First-principles data

With r²SCAN+rVV10, we obtain for amorphous Al0.73Na0.27O1.23 (remark: a learned potential made the glass) a density of 2.757 g/cm³, a Young's modulus of 106 GPa, a mean coordination of the cations of 4.58, a mean bond length of 1.991 Å and a formation energy of -3.01 eV/atom. Calculations on amorphous ZrHfOx (Zr:Hf = 61:39) with r²SCAN+rVV10 (remark: a learned potential made the glass) yield a density of 7.032 g/cm³, a Young's modulus of 142 GPa, a mean coordination of the cations of 6.54, a mean bond length of 2.123 Å and a formation energy of -3.68 eV/atom. Calculations on amorphous As0.29Sb0.22Te0.19Se0.3 with r²SCAN+rVV10 (remark: a learned potential made the glass) yield a density of 5.209 g/cm³, a Young's modulus of 19.4 GPa, a mean coordination of 2.59, a mean bond length of 2.634 Å and a formation energy of -0.0185 eV/atom. With r²SCAN+rVV10, we obtain for amorphous As34S66 (remark: a learned potential made the glass) a density of 2.903 g/cm³, a Young's modulus of 12.4 GPa, a mean coordination of 2.34, a mean bond length of 2.252 Å and a formation energy of -0.0402 eV/atom.